According to G₀W₀@r2SCAN, with the vacuum from r2SCAN, the (100) surface of YAlN2 (Pna21) has an E_vac − E_CBM (G0W0, most stable face) of 0.65 eV and an ionisation energy of the most stable surface (G₀W₀) of 4.53 eV.